Relaxed structures from a DFT study of OH2 on S's site in free-standing monolayer 2H-MoS2

They can include metastable forms and reference structures, such as a clean host or a free molecule. Learned potentials proposed many of the starting structures, and made any amorphous part.

A slab (H2Mo36OS71, charge +2), relaxed in r2SCAN+rVV10:
110
Lattice="19.0338 0 0 -9.5169 16.4837 0 0 0 19" pbc="T T F"
S -0.008 1.838 7.282
S 6.355 1.842 7.348
S 9.519 1.838 7.342
S 12.687 1.839 7.331
S 15.85 1.852 7.304
S -1.609 4.578 7.313
S 1.597 4.568 7.333
S 11.1 4.585 7.342
S 14.265 4.587 7.335
S -3.182 7.324 7.336
S -0.003 7.321 7.333
S 9.518 7.328 7.349
S 12.684 7.328 7.344
S -4.766 10.071 7.344
S -1.591 10.068 7.337
S 1.587 10.065 7.338
S 4.762 10.066 7.345
S 7.934 10.07 7.348
S 11.101 10.071 7.348
S -3.179 12.816 7.342
S -0.003 12.818 7.336
S 3.175 12.816 7.334
S 6.353 12.816 7.338
S 9.519 12.811 7.347
S -7.945 15.55 7.33
S -4.765 15.56 7.343
S -1.592 15.571 7.342
S 1.585 15.57 7.332
S 4.76 15.568 7.321
S 7.95 15.555 7.316
S 3.174 1.851 7.384
S 4.772 4.59 7.354
S 7.935 4.585 7.353
S 3.176 7.313 7.351
S 6.35 7.328 7.351
S -6.353 12.816 7.351
Mo 17.44 2.743 8.841
Mo -0.006 0.017 8.856
Mo 6.338 0.004 8.901
Mo 9.519 0.003 8.895
Mo 12.695 0.005 8.884
Mo 15.877 0.012 8.863
Mo 1.523 2.761 8.88
Mo 4.801 2.776 8.917
Mo 7.941 2.75 8.909
Mo 11.108 2.752 8.897
Mo 14.278 2.751 8.887
Mo -0.006 5.477 8.881
Mo 3.167 5.48 8.913
Mo 6.351 5.505 8.915
Mo 9.521 5.498 8.907
Mo 12.687 5.497 8.9
Mo 15.857 5.49 8.893
Mo -1.592 8.233 8.892
Mo 1.583 8.232 8.896
Mo 4.761 8.238 8.907
Mo 7.934 8.244 8.909
Mo 11.103 8.242 8.906
Mo 14.272 8.238 8.9
Mo -3.176 10.983 8.897
Mo -0.002 10.984 8.892
Mo 3.173 10.985 8.895
Mo 6.347 10.989 8.901
Mo 9.517 10.986 8.907
Mo 12.685 10.985 8.907
Mo -4.762 13.73 8.905
Mo -1.59 13.734 8.895
Mo 1.588 13.737 8.889
Mo 4.765 13.739 8.886
Mo 7.936 13.74 8.898
Mo 11.092 13.735 8.91
Mo -6.36 16.448 8.903
O -0.044 1.836 10.042
S 3.159 1.837 10.36
S 12.698 1.831 10.446
S 15.888 1.834 10.423
S -1.587 4.543 10.43
S -0.009 7.311 10.444
S -1.586 10.065 10.449
S 1.584 10.069 10.45
S 0.002 12.818 10.447
S 3.176 12.825 10.445
S -7.975 15.584 10.449
S 1.595 15.569 10.444
S 4.776 15.58 10.431
S 7.943 15.602 10.43
S 6.37 1.829 10.469
S 9.532 1.83 10.457
S 1.548 4.564 10.457
S 4.771 4.601 10.476
S 7.943 4.584 10.468
S 11.108 4.578 10.46
S 14.274 4.577 10.451
S -3.174 7.319 10.452
S 3.166 7.323 10.46
S 6.349 7.337 10.469
S 9.52 7.328 10.466
S 12.69 7.325 10.461
S -4.758 10.068 10.459
S 4.757 10.076 10.457
S 7.929 10.075 10.465
S 11.102 10.07 10.466
S -6.35 12.815 10.464
S -3.169 12.812 10.455
S 6.344 12.828 10.451
S 9.508 12.816 10.463
S -4.759 15.553 10.46
S -1.584 15.566 10.451
H -0.097 1.849 11.009
H 3.169 1.831 11.718

A slab (H2Mo36OS71), relaxed in r2SCAN+rVV10:
110
Lattice="19.0338 0 0 -9.5169 16.4837 0 0 0 19" pbc="T T F"
S 3.251 1.779 7.516
S 4.784 4.593 7.539
S 1.581 4.671 7.517
S 6.385 1.812 7.555
S 9.533 1.825 7.576
S 12.694 1.832 7.598
S 7.959 4.584 7.563
S 11.126 4.586 7.598
S 14.294 4.582 7.64
S -0.023 7.315 7.621
S 6.364 7.347 7.563
S 9.54 7.339 7.595
S 12.705 7.329 7.629
S 3.176 7.369 7.556
S -4.763 10.07 7.644
S -1.603 10.061 7.628
S 1.57 10.075 7.591
S 4.761 10.089 7.576
S 7.949 10.089 7.599
S 11.114 10.085 7.629
S -3.191 12.811 7.627
S -0.016 12.81 7.601
S 3.162 12.818 7.586
S 6.348 12.824 7.599
S 9.53 12.835 7.641
S -4.779 15.552 7.621
S -1.592 15.551 7.591
S 1.579 15.559 7.586
S 4.75 15.562 7.595
S 0.012 1.838 7.742
S 15.871 1.84 7.654
S -1.596 4.508 7.68
S -3.169 7.3 7.652
S -6.365 12.835 7.652
S -7.996 15.593 7.681
S 7.944 15.571 7.654
Mo 1.754 2.843 9.039
Mo 6.35 0.002 9.143
Mo 4.802 2.745 9.09
Mo 7.946 2.748 9.12
Mo 11.101 2.745 9.145
Mo 3.193 5.532 9.09
Mo 6.363 5.504 9.104
Mo 9.526 5.498 9.14
Mo 1.591 8.244 9.143
Mo 7.939 8.247 9.14
Mo 4.767 8.254 9.121
Mo 3.167 10.987 9.14
Mo 6.342 10.987 9.146
Mo 1.577 13.73 9.146
Mo 4.744 13.727 9.149
Mo -0.004 16.479 9.139
Mo 3.157 16.475 9.149
Mo 3.165 0.02 9.173
Mo 14.25 2.741 9.184
Mo -3.16 5.473 9.22
Mo 0.014 5.477 9.174
Mo 12.693 5.494 9.18
Mo -4.755 8.235 9.199
Mo -1.586 8.234 9.191
Mo 11.109 8.244 9.175
Mo -6.348 10.995 9.199
Mo -3.175 10.987 9.191
Mo -0.005 10.984 9.163
Mo 9.519 10.992 9.18
Mo -4.764 13.739 9.191
Mo -1.592 13.733 9.163
Mo 7.914 13.717 9.184
Mo -7.942 13.757 9.22
Mo 6.31 16.463 9.177
Mo 18.966 0.002 9.269
Mo 17.415 2.686 9.269
H 0.924 2.363 10.367
S 4.777 4.589 10.642
O -0.495 1.544 10.722
S 6.359 1.847 10.677
S 9.509 1.831 10.691
S 12.652 1.816 10.715
S 3.214 1.882 10.662
S 1.651 4.587 10.662
S 7.929 4.581 10.675
S 11.09 4.572 10.71
S 0.024 7.318 10.721
S 3.194 7.329 10.677
S 6.346 7.322 10.676
S 9.509 7.321 10.706
S 12.682 7.321 10.742
S -1.577 10.073 10.739
S 1.593 10.068 10.705
S 4.755 10.066 10.692
S 7.919 10.064 10.711
S 11.096 10.068 10.742
S -3.167 12.827 10.739
S 0 12.82 10.714
S 3.159 12.81 10.701
S 6.313 12.795 10.716
S 4.719 15.545 10.717
S -4.752 15.592 10.721
S -1.587 15.575 10.705
S 1.571 15.561 10.701
S 15.767 1.8 10.754
S -1.546 4.546 10.77
S 14.26 4.569 10.752
S -3.164 7.32 10.759
S -4.758 10.073 10.752
S -6.345 12.83 10.759
S 9.502 12.811 10.752
S 7.858 15.501 10.755
S -7.938 15.618 10.77
H 18.019 1.245 11.484

A slab (H2Mo36OS71), relaxed in r2SCAN+rVV10:
110
Lattice="19.0338 0 0 -9.5169 16.4837 0 0 0 19" pbc="T T F"
S 0.01 1.836 6.502
S 6.353 1.844 6.626
S 9.526 1.842 6.64
S 12.7 1.844 6.626
S 3.173 1.859 6.566
S 15.877 1.857 6.565
S -1.592 4.569 6.567
S 1.611 4.567 6.566
S 4.774 4.588 6.625
S 7.942 4.587 6.645
S 11.111 4.587 6.646
S 14.28 4.588 6.627
S -3.169 7.326 6.628
S 0.01 7.333 6.609
S 3.188 7.327 6.626
S 6.357 7.332 6.645
S 12.696 7.332 6.647
S -4.754 10.076 6.641
S -1.58 10.078 6.63
S 1.598 10.078 6.629
S 4.773 10.077 6.639
S 7.942 10.077 6.645
S 11.111 10.077 6.646
S -6.342 12.824 6.627
S -3.166 12.825 6.63
S 0.009 12.826 6.63
S 3.184 12.824 6.628
S 6.361 12.824 6.626
S 9.527 12.82 6.626
S -7.946 15.57 6.568
S -4.751 15.574 6.61
S -1.577 15.576 6.629
S 1.595 15.576 6.629
S 4.768 15.573 6.608
S 7.964 15.569 6.566
S 9.527 7.332 6.653
Mo 3.147 0.025 8.129
Mo 15.904 0.023 8.127
Mo 0.007 0.068 8.081
Mo -1.522 2.721 8.073
Mo 1.54 2.723 8.079
Mo 0.012 5.464 8.127
Mo 6.342 0.011 8.176
Mo 9.526 0.007 8.188
Mo 12.71 0.01 8.175
Mo 4.745 2.753 8.167
Mo 7.933 2.752 8.194
Mo 11.119 2.752 8.195
Mo 14.307 2.753 8.167
Mo -3.152 5.481 8.17
Mo 3.171 5.481 8.168
Mo 6.349 5.497 8.196
Mo 9.526 5.499 8.206
Mo 12.704 5.497 8.198
Mo -4.745 8.242 8.197
Mo -1.576 8.235 8.177
Mo 1.595 8.236 8.175
Mo 4.764 8.242 8.194
Mo 7.939 8.248 8.206
Mo 11.114 8.248 8.207
Mo -6.338 11.002 8.196
Mo -3.164 10.994 8.189
Mo 0.009 10.991 8.184
Mo 3.183 10.994 8.188
Mo 6.357 11.001 8.194
Mo 9.526 11.001 8.197
Mo -4.759 13.749 8.177
Mo -1.58 13.744 8.184
Mo 1.599 13.744 8.183
Mo 4.777 13.749 8.175
Mo -7.933 13.762 8.169
Mo 7.951 13.761 8.168
S 3.081 1.838 9.68
S 6.324 1.835 9.735
S 9.526 1.834 9.748
S 12.728 1.835 9.735
S 15.972 1.833 9.679
S -1.521 4.498 9.681
S 1.546 4.5 9.681
S 4.745 4.571 9.736
S 14.307 4.57 9.737
S -3.147 7.308 9.737
S 0.011 7.288 9.71
S 3.166 7.308 9.735
S -4.747 10.081 9.749
S -1.574 10.068 9.737
S 1.594 10.068 9.736
S 4.766 10.081 9.747
S -3.172 12.835 9.737
S 0.009 12.826 9.738
S 3.19 12.834 9.736
S -6.349 12.853 9.737
S 6.367 12.853 9.735
S 9.526 12.853 9.737
S -4.789 15.597 9.711
S -1.588 15.578 9.737
S 1.607 15.577 9.736
S 4.806 15.595 9.71
S -7.972 15.661 9.681
S 7.988 15.659 9.681
S 7.932 4.579 9.755
S 11.119 4.578 9.756
S 6.345 7.328 9.755
S 9.526 7.332 9.763
S 12.707 7.328 9.757
S 7.939 10.089 9.756
S 11.113 10.089 9.756
H -0.452 2.504 11.406
O 0.102 1.729 11.543
H 0.181 1.651 12.498

A slab (H2Mo36OS71), relaxed in r2SCAN+rVV10:
110
Lattice="19.0338 0 0 -9.5169 16.4837 0 0 0 19" pbc="T T F"
S -0.005 1.823 6.502
S 3.162 1.844 6.562
S 6.339 1.831 6.624
S 9.512 1.829 6.638
S 12.686 1.831 6.624
S 15.865 1.845 6.564
S -1.607 4.555 6.564
S 1.596 4.558 6.564
S 4.759 4.575 6.625
S 7.927 4.574 6.644
S 11.097 4.574 6.643
S 14.265 4.575 6.623
S -3.183 7.314 6.625
S -0.005 7.321 6.607
S 3.174 7.314 6.626
S 6.342 7.319 6.645
S 12.681 7.319 6.643
S -4.768 10.064 6.638
S -1.594 10.066 6.627
S 1.585 10.065 6.628
S 4.758 10.063 6.639
S 7.927 10.064 6.644
S 11.096 10.064 6.643
S -6.356 12.811 6.624
S -3.179 12.812 6.627
S -0.004 12.813 6.629
S 3.17 12.812 6.628
S 6.346 12.811 6.625
S 9.512 12.808 6.624
S -7.96 15.556 6.565
S -4.763 15.56 6.607
S -1.59 15.564 6.627
S 1.582 15.564 6.628
S 4.756 15.561 6.608
S 7.95 15.557 6.565
S 9.512 7.319 6.651
Mo 3.133 0.01 8.125
Mo 15.892 0.013 8.127
Mo -0.003 0.053 8.08
Mo -1.537 2.712 8.077
Mo 1.529 2.71 8.072
Mo -0.007 5.451 8.125
Mo 4.731 2.74 8.165
Mo 7.919 2.739 8.193
Mo 11.105 2.739 8.192
Mo 14.293 2.74 8.165
Mo 3.156 5.468 8.168
Mo 6.334 5.484 8.196
Mo 9.512 5.486 8.204
Mo 12.69 5.484 8.194
Mo 15.867 5.468 8.167
Mo -1.591 8.224 8.174
Mo 1.58 8.223 8.175
Mo 4.75 8.229 8.195
Mo 7.925 8.236 8.204
Mo 11.099 8.236 8.204
Mo 14.274 8.229 8.193
Mo -3.179 10.981 8.186
Mo -0.005 10.978 8.183
Mo 3.169 10.981 8.187
Mo 6.343 10.989 8.194
Mo 9.512 10.989 8.195
Mo 12.681 10.988 8.193
Mo -4.773 13.736 8.174
Mo -1.594 13.731 8.182
Mo 1.585 13.731 8.183
Mo 4.764 13.737 8.175
Mo 7.937 13.749 8.166
Mo 11.087 13.749 8.166
Mo -3.188 16.481 8.174
Mo -0.005 16.478 8.186
Mo 3.179 16.482 8.174
S 3.067 1.821 9.677
S 6.31 1.822 9.734
S 9.512 1.822 9.746
S 12.715 1.823 9.733
S 15.956 1.825 9.678
S -1.541 4.489 9.68
S 1.526 4.487 9.68
S 4.732 4.557 9.735
S 14.293 4.558 9.734
S -3.162 7.295 9.734
S -0.006 7.276 9.709
S 3.151 7.295 9.735
S -4.762 10.068 9.746
S -1.589 10.055 9.735
S 1.579 10.055 9.736
S 4.752 10.068 9.747
S -6.363 12.84 9.734
S -3.186 12.821 9.735
S -0.005 12.814 9.736
S 3.177 12.822 9.736
S 6.353 12.84 9.735
S 9.512 12.84 9.735
S -7.983 15.646 9.681
S -4.802 15.582 9.708
S -1.602 15.565 9.735
S 1.593 15.565 9.735
S 4.794 15.584 9.709
S 7.976 15.646 9.68
S 7.919 4.566 9.754
S 11.106 4.566 9.754
S 6.332 7.315 9.755
S 9.512 7.319 9.761
S 12.693 7.315 9.754
S 7.925 10.076 9.754
S 11.099 10.076 9.754
H 0.27 2.257 11.046
O -0.137 1.608 11.629
H -0.125 2.02 12.498

A slab (H2Mo36OS71, net moment 2 μB), relaxed in r2SCAN+rVV10:
110
Lattice="19.0338 0 0 -9.5169 16.4837 0 0 0 19" pbc="T T F"
S 15.824 1.828 7.419
S -1.588 4.625 7.44
S -7.89 15.541 7.438
S 7.908 15.535 7.417
S 6.334 1.839 7.516
S 9.509 1.833 7.499
S 12.673 1.832 7.476
S 3.143 1.87 7.548
S 1.605 4.532 7.548
S 4.758 4.578 7.528
S 7.927 4.58 7.509
S 11.099 4.582 7.494
S 14.271 4.589 7.481
S -3.174 7.339 7.488
S 0.009 7.319 7.505
S 3.174 7.311 7.516
S 6.345 7.321 7.51
S 9.517 7.325 7.501
S 12.69 7.33 7.494
S -4.756 10.074 7.496
S -1.585 10.072 7.496
S 1.586 10.066 7.5
S 4.756 10.064 7.499
S 7.931 10.067 7.494
S 11.108 10.07 7.493
S -6.334 12.811 7.488
S -3.172 12.821 7.496
S -0.004 12.818 7.495
S 3.165 12.813 7.488
S 6.337 12.805 7.476
S 9.524 12.811 7.48
S -4.759 15.578 7.504
S -1.592 15.57 7.5
S 1.576 15.565 7.488
S 4.748 15.561 7.471
S 0.018 1.842 7.55
Mo 17.39 2.787 8.932
Mo 9.522 16.411 8.928
Mo 12.687 0 9.033
Mo 15.869 0.004 9.003
Mo 11.103 2.747 9.046
Mo 14.271 2.743 9.019
Mo -3.17 5.504 9.034
Mo 12.69 5.496 9.045
Mo 6.345 10.988 9.046
Mo 9.519 10.988 9.044
Mo -7.921 13.733 9.033
Mo 1.585 13.735 9.046
Mo 4.758 13.733 9.032
Mo 7.925 13.734 9.019
Mo 3.165 0.008 9.055
Mo 6.344 0 9.063
Mo 9.516 -0.001 9.052
Mo 7.932 2.748 9.064
Mo 4.765 2.754 9.09
Mo 0.004 5.483 9.056
Mo 3.182 5.495 9.091
Mo 6.35 5.497 9.074
Mo 9.52 5.495 9.058
Mo -4.757 8.244 9.051
Mo -1.587 8.24 9.052
Mo 1.587 8.24 9.063
Mo 4.761 8.241 9.064
Mo 7.933 8.243 9.058
Mo 11.106 8.243 9.053
Mo -6.342 10.989 9.051
Mo -3.171 10.989 9.052
Mo 0 10.987 9.053
Mo 3.171 10.987 9.052
Mo -4.76 13.735 9.051
Mo -1.587 13.736 9.053
Mo 1.574 2.739 9.151
S 7.953 15.602 10.549
S 3.2 1.817 10.644
S 6.361 1.825 10.627
S 9.526 1.829 10.61
S 12.701 1.829 10.59
S 15.902 1.832 10.55
S -1.583 4.536 10.581
S 1.587 4.608 10.645
S 4.775 4.587 10.643
S 7.943 4.58 10.621
S 11.112 4.576 10.605
S 14.281 4.57 10.584
S -3.172 7.321 10.604
S -0.005 7.32 10.61
S 3.176 7.342 10.627
S 6.352 7.335 10.622
S 9.523 7.329 10.612
S 12.693 7.324 10.606
S -4.757 10.074 10.608
S -1.587 10.071 10.608
S 1.586 10.077 10.612
S 4.762 10.082 10.61
S 7.934 10.081 10.605
S 11.103 10.077 10.606
S -6.349 12.822 10.604
S -3.174 12.82 10.608
S 0.002 12.821 10.606
S 3.177 12.826 10.6
S 6.349 12.831 10.59
S 9.513 12.83 10.583
S -7.966 15.592 10.58
S -4.765 15.565 10.609
S -1.583 15.565 10.612
S 1.594 15.568 10.6
S 4.774 15.576 10.573
O 0.268 1.986 11.005
H 0.753 1.343 11.551
H 0.015 2.726 11.583

A slab (H2Mo36OS71), relaxed in r2SCAN+rVV10:
110
Lattice="19.0338 0 0 -9.5169 16.4837 0 0 0 19" pbc="T T F"
S 0.004 1.825 7.403
S 6.369 1.823 7.43
S 4.767 4.61 7.43
S 3.152 1.827 7.465
S 9.527 1.831 7.468
S 12.694 1.835 7.475
S 15.862 1.847 7.451
S -1.595 4.567 7.453
S 1.607 4.558 7.462
S 7.94 4.584 7.463
S 11.109 4.581 7.478
S 14.274 4.581 7.479
S -3.173 7.322 7.483
S 0.004 7.319 7.472
S 3.175 7.322 7.474
S 6.35 7.337 7.47
S 9.521 7.331 7.481
S 12.691 7.328 7.486
S -4.76 10.075 7.491
S -1.588 10.073 7.486
S 1.587 10.071 7.482
S 4.761 10.074 7.48
S 7.933 10.074 7.484
S 11.105 10.075 7.489
S -6.347 12.825 7.491
S -3.182 12.829 7.492
S -0.002 12.82 7.484
S 3.175 12.819 7.479
S 6.35 12.818 7.479
S 9.517 12.815 7.481
S -7.929 15.567 7.477
S -4.782 15.58 7.495
S -1.589 15.567 7.477
S 1.589 15.567 7.475
S 4.762 15.567 7.466
S 7.947 15.554 7.453
Mo 4.773 2.759 8.92
Mo -0.006 0.015 8.985
Mo 6.341 0.017 9.023
Mo 9.519 0.002 9.028
Mo 12.697 0.002 9.027
Mo 15.879 0.008 9.007
Mo -1.57 2.732 8.981
Mo 1.559 2.71 9.006
Mo 7.931 2.746 9.011
Mo 11.107 2.747 9.031
Mo 14.286 2.746 9.03
Mo -3.166 5.482 9.032
Mo 0.003 5.468 9.01
Mo 3.188 5.478 9.016
Mo 6.347 5.498 9.011
Mo 9.52 5.495 9.03
Mo 12.692 5.493 9.038
Mo -4.756 8.238 9.043
Mo -1.583 8.233 9.034
Mo 1.59 8.232 9.032
Mo 4.76 8.239 9.031
Mo 7.93 8.242 9.036
Mo 11.104 8.242 9.042
Mo -6.347 10.993 9.047
Mo -3.173 10.991 9.044
Mo 0.002 10.987 9.039
Mo 3.175 10.988 9.037
Mo 6.346 10.99 9.038
Mo 9.515 10.989 9.043
Mo -4.77 13.747 9.049
Mo -1.586 13.741 9.039
Mo 1.59 13.737 9.034
Mo 4.765 13.739 9.03
Mo 7.935 13.741 9.034
Mo 11.089 13.738 9.038
Mo 3.136 0.03 9.077
O -0.002 1.816 10.17
S 9.509 1.834 10.582
S 12.697 1.83 10.585
S 15.903 1.83 10.566
S 6.299 1.855 10.554
S -1.565 4.535 10.567
S 1.569 4.537 10.568
S 4.762 4.536 10.555
S 7.924 4.574 10.57
S 11.101 4.576 10.59
S 14.282 4.573 10.59
S -3.164 7.314 10.591
S 0.005 7.299 10.577
S 3.176 7.304 10.58
S 6.341 7.315 10.586
S 9.514 7.321 10.592
S 12.69 7.323 10.598
S -4.757 10.073 10.6
S -1.583 10.066 10.593
S 1.589 10.065 10.591
S 4.759 10.068 10.592
S 7.927 10.07 10.597
S 11.101 10.073 10.6
S -6.356 12.83 10.602
S -3.174 12.829 10.597
S 0.003 12.823 10.593
S 3.178 12.824 10.588
S 6.347 12.827 10.59
S 9.509 12.82 10.6
S -7.981 15.586 10.589
S -4.756 15.589 10.597
S -1.591 15.583 10.583
S 1.591 15.573 10.584
S 4.777 15.579 10.574
S 7.946 15.603 10.569
S 2.966 1.792 10.756
H 0.127 1.761 11.146
H 1.836 1.395 11.597

A slab (H2Mo36OS71, charge +1, net moment 1 μB), relaxed in r2SCAN+rVV10:
110
Lattice="19.0338 0 0 -9.5169 16.4837 0 0 0 19" pbc="T T F"
S 0.008 1.832 7.383
S 6.365 1.824 7.404
S 9.526 1.831 7.425
S 12.693 1.836 7.425
S 15.859 1.849 7.402
S -1.6 4.572 7.411
S 1.602 4.555 7.435
S 4.764 4.607 7.404
S 7.938 4.583 7.423
S 11.107 4.582 7.429
S 14.273 4.583 7.43
S -3.176 7.322 7.436
S 0 7.317 7.432
S 3.172 7.317 7.438
S 6.349 7.336 7.427
S 9.52 7.33 7.432
S 12.689 7.328 7.436
S -4.761 10.073 7.443
S -1.59 10.07 7.439
S 1.585 10.068 7.436
S 4.76 10.071 7.434
S 7.933 10.074 7.434
S 11.105 10.073 7.44
S -6.348 12.821 7.447
S -3.182 12.823 7.446
S -0.004 12.819 7.437
S 3.173 12.817 7.43
S 6.352 12.818 7.431
S 9.519 12.814 7.438
S -7.934 15.562 7.438
S -1.595 15.567 7.439
S 1.586 15.567 7.428
S 4.762 15.567 7.417
S 7.95 15.555 7.41
S 3.164 1.84 7.468
S -4.781 15.575 7.459
Mo -1.581 2.739 8.939
Mo 4.797 2.772 8.924
Mo 3.14 0.004 9.031
Mo 6.335 0.006 8.996
Mo 9.519 0.003 8.986
Mo 12.696 0.003 8.978
Mo 15.878 0.009 8.959
Mo 19.025 0.011 8.953
Mo 1.552 2.733 8.989
Mo 7.937 2.747 8.977
Mo 11.109 2.749 8.984
Mo 14.283 2.748 8.982
Mo -0.001 5.47 8.977
Mo 3.171 5.481 8.995
Mo 6.35 5.503 8.977
Mo 9.52 5.496 8.984
Mo 12.69 5.494 8.99
Mo 15.863 5.485 8.989
Mo -1.587 8.232 8.991
Mo 1.587 8.232 8.991
Mo 4.761 8.238 8.99
Mo 7.932 8.243 8.989
Mo 11.103 8.241 8.994
Mo 14.275 8.237 8.996
Mo -3.175 10.987 8.998
Mo 0 10.985 8.993
Mo 3.174 10.987 8.989
Mo 6.347 10.989 8.99
Mo 9.515 10.986 8.996
Mo 12.686 10.988 9.001
Mo -4.768 13.739 9.007
Mo -1.588 13.737 8.996
Mo 1.589 13.737 8.987
Mo 4.765 13.739 8.981
Mo 7.934 13.74 8.99
Mo 11.092 13.732 9.001
O -0.034 1.828 10.139
S 6.335 1.846 10.529
S 9.52 1.835 10.539
S 12.696 1.831 10.537
S 15.894 1.832 10.518
S -1.577 4.539 10.527
S 1.565 4.556 10.546
S 4.77 4.567 10.528
S 7.932 4.579 10.533
S 11.103 4.577 10.543
S 14.275 4.574 10.544
S -3.17 7.316 10.548
S -0.001 7.305 10.539
S 3.174 7.318 10.546
S 6.347 7.324 10.545
S 9.516 7.322 10.546
S -1.584 10.065 10.549
S 1.588 10.067 10.546
S 4.759 10.071 10.546
S 7.928 10.07 10.55
S 0.004 12.821 10.547
S 3.178 12.824 10.541
S 6.345 12.825 10.543
S -7.98 15.57 10.545
S -1.585 15.574 10.546
S 1.593 15.572 10.538
S 4.775 15.578 10.526
S 7.94 15.597 10.527
S 12.688 7.322 10.551
S -4.759 10.068 10.555
S 11.1 10.068 10.554
S -6.353 12.818 10.56
S -3.172 12.819 10.555
S 9.506 12.814 10.553
S -4.759 15.571 10.562
S 3.02 1.788 10.697
H -0.073 1.828 11.108
H 2.068 1.35 11.617

A slab (H2Mo36OS71, charge +1, net moment 1 μB), relaxed in r2SCAN+rVV10:
110
Lattice="19.0338 0 0 -9.5169 16.4837 0 0 0 19" pbc="T T F"
S 3.23 1.81 7.437
S 1.597 4.638 7.436
S 6.367 1.828 7.504
S 9.527 1.832 7.526
S 12.698 1.837 7.542
S 4.775 4.587 7.499
S 7.943 4.581 7.519
S 11.109 4.581 7.538
S -3.179 7.312 7.548
S -0.012 7.322 7.524
S 3.182 7.346 7.503
S 6.354 7.334 7.519
S 9.523 7.328 7.535
S 12.689 7.324 7.546
S -4.764 10.069 7.544
S -1.592 10.069 7.532
S 1.586 10.077 7.521
S 4.765 10.081 7.525
S 7.937 10.076 7.538
S 11.102 10.072 7.546
S -6.36 12.82 7.548
S -3.178 12.816 7.533
S 0.001 12.82 7.527
S 3.18 12.826 7.53
S 6.355 12.823 7.542
S -4.767 15.558 7.524
S -1.583 15.565 7.522
S 1.595 15.571 7.53
S 4.775 15.577 7.544
S -0.009 1.825 7.602
S 15.877 1.855 7.564
S -1.615 4.539 7.552
S 14.274 4.578 7.557
S 9.517 12.818 7.556
S -7.979 15.561 7.552
S 7.96 15.568 7.563
Mo 1.678 2.799 8.921
Mo 4.771 2.743 9.044
Mo 3.176 5.506 9.043
Mo 3.152 0.006 9.065
Mo 6.344 0.004 9.07
Mo 9.519 0 9.081
Mo 12.694 0.003 9.094
Mo 15.876 0.007 9.106
Mo 7.935 2.748 9.074
Mo 11.102 2.748 9.093
Mo 17.442 2.748 9.138
Mo 14.266 2.751 9.117
Mo -0.004 5.473 9.064
Mo 6.35 5.497 9.067
Mo 9.517 5.494 9.088
Mo 12.686 5.496 9.106
Mo 15.859 5.488 9.118
Mo -1.588 8.237 9.089
Mo 1.59 8.238 9.07
Mo 4.762 8.243 9.074
Mo 7.932 8.241 9.088
Mo 11.102 8.24 9.1
Mo 14.273 8.238 9.102
Mo -3.173 10.987 9.093
Mo 0 10.987 9.082
Mo 3.174 10.989 9.081
Mo 6.346 10.986 9.092
Mo 9.517 10.984 9.106
Mo 12.686 10.987 9.102
Mo -4.763 13.736 9.09
Mo -1.587 13.737 9.082
Mo 1.589 13.737 9.083
Mo 4.764 13.737 9.094
Mo 7.93 13.725 9.116
Mo 11.097 13.736 9.118
Mo 9.515 16.477 9.138
S 6.338 1.836 10.622
S 9.509 1.83 10.639
S 3.133 1.852 10.584
S 1.585 4.533 10.583
S 4.755 4.576 10.602
S 7.924 4.577 10.634
S 0.01 7.309 10.625
S 3.174 7.316 10.621
S 6.34 7.32 10.633
S 9.511 7.322 10.649
S -1.581 10.071 10.644
S 1.588 10.065 10.633
S 4.754 10.066 10.639
S -3.17 12.825 10.644
S 0.001 12.82 10.637
S 3.17 12.817 10.641
S -4.768 15.583 10.626
S -1.591 15.572 10.633
S 1.583 15.566 10.642
S 12.672 1.827 10.657
S 15.841 1.834 10.67
S -1.565 4.582 10.661
S 11.092 4.577 10.653
S 14.262 4.584 10.671
S -3.169 7.332 10.658
S 12.685 7.328 10.661
S -4.756 10.074 10.655
S 7.925 10.063 10.653
S 11.104 10.067 10.66
S -6.337 12.819 10.658
S 6.333 12.806 10.657
S 9.516 12.805 10.671
S 7.924 15.546 10.67
S -7.917 15.583 10.662
S 4.76 15.568 10.653
O -0.283 1.666 10.791
H 0.524 2.124 11.11
H 18.229 1.367 11.564
